[r2SCAN with HSE06 band edges] Li on Cd2SeTe(110) (remark: this method failed a lab check: a barrier's change between two contacts on one III–V crystal; this method failed a lab check: a barrier's change between two nitrides or other such compounds on Si or Ge): electron barrier = -0.47 eV, hole barrier = 1.56 eV